DFT results

When MgPd7As2Te2 [I4/mmm] is calculated with r2SCAN, the Pd 4d partial density of states at the Fermi level per eV per Pd atom is 0.22, the As 4s partial density of states at the Fermi level per eV per As atom is 0.038, the As 4p partial density of states at the Fermi level per eV per As atom is 0.54, the Te 5s partial density of states at the Fermi level per eV per Te atom is 0.029 and the Te 5p partial density of states at the Fermi level per eV per Te atom is 0.54.
When Er2RuIn [P4/mmm] is calculated with r2SCAN, the Er 5d partial density of states at the Fermi level per eV per Er atom is 0.31, the Ru 4d partial density of states at the Fermi level per eV per Ru atom is 0.30, the In 5s partial density of states at the Fermi level per eV per In atom is 0.020 and the In 5p partial density of states at the Fermi level per eV per In atom is 0.36.